[HSE06+SOC] Sr-åkermanite (Sr2MgSi2O7) (P-42_1m, tetragonal), conduction-band electrons: thermoelectric power at 300 K and a carrier density of 1e+18 cm⁻³ = -391 uV/K, thermoelectric power at 300 K and a carrier density of 1e+19 cm⁻³ = -201 uV/K, thermoelectric power at 300 K and a carrier density of 1e+20 cm⁻³ = -62 uV/K
[r²SCAN and r²SCAN+rVV10] As2 Rb2 Si1 (Ibam, orthorhombic): total (electronic + ionic) dielectric constant = 8.9
[HSE06+SOC] Sn3GeO5 (P21), electrons: thermoelectric power at 900 K and a carrier density of 1e+18 cm⁻³ = -688 uV/K, thermoelectric power at 900 K and a carrier density of 1e+19 cm⁻³ = -490 uV/K, thermoelectric power at 900 K and a carrier density of 1e+20 cm⁻³ = -296 uV/K, thermoelectric power at 900 K and a carrier density of 1e+21 cm⁻³ = -132 uV/K
[r²SCAN+rVV10 and r²SCAN] Al1 As1 Ga2 Te3 (Cm, monoclinic): elastic stiffness constant C46 = 6.0 GPa
[DFT-r2SCAN] Al2 Mg1 N4 Si1 (I-42m, tetragonal), at a temperature of 600 K: median phonon MFP for thermal transport = 55 nm, median v_g (heat carriers) = 6.3 km/s, median τ_ph (heat carriers) = 8.4 ps
[r²SCAN+U] rock-salt MnO, at a temperature of 300 K: 50% quantile of the κ_L-weighted phonon frequency distribution for a 100 nm grain size = 137 1/cm, 90% quantile of the κ_L-weighted phonon frequency distribution for a 100 nm grain size = 273 1/cm
[DFT-r2SCAN] Cd2GeSiP4 (I-4): Cd c-axis RMS displacement at 298 K = 0.115 Å, √⟨u_⊥c²⟩ of Cd at 298 K = 0.107 Å, Ge c-axis RMS displacement at 298 K = 0.083 Å, √⟨u_⊥c²⟩ of Ge at 298 K = 0.084 Å, Si c-axis RMS displacement at 298 K = 0.082 Å, √⟨u_⊥c²⟩ of Si at 298 K = 0.083 Å
[DFT-r2SCAN] Ba3 F2 In2 O5 (I4/mmm, tetragonal): total (electronic + ionic) dielectric constant = 22.5
[DFT-r2SCAN] NaCd2Zn2P3 (sodium cadmium zinc phosphide) (R-3m, rhombohedral): 1D u_rms(Na) at 298 K = 0.141 Å, 1D u_rms(Cd) at 298 K = 0.127 Å, 1D u_rms(Zn) at 298 K = 0.114 Å, 1D u_rms(P) at 298 K = 0.109 Å
[HSE06+SOC] SrBi2O6 (P63/mcm), electrons: thermoelectric power at 300 K and a carrier density of 1e+18 cm⁻³ = -387 uV/K, thermoelectric power at 300 K and a carrier density of 1e+19 cm⁻³ = -197 uV/K, thermoelectric power at 300 K and a carrier density of 1e+20 cm⁻³ = -62 uV/K
[r²SCAN+U] B2 Fe1 O4 (P-1, triclinic), at a temperature of 300 K: 50% quantile of the κ_L-weighted phonon frequency distribution for a 100 nm grain size = 161 1/cm, 90% quantile of the κ_L-weighted phonon frequency distribution for a 100 nm grain size = 566 1/cm
[DFT-r2SCAN] Heusler Ru2TiGa: Δ_SC = 0.22 meV, relative width of the superconducting gap distribution = 58 %, London penetration depth λ_L = 52 nm, SC coherence length (ξ) = 250 nm, electronic specific heat coefficient γ including electron-phonon enhancement = 11 mJ/(K² mol of formula units), Fermi-level density of states g(E_F) summed over spin = 0.78 per eV per atom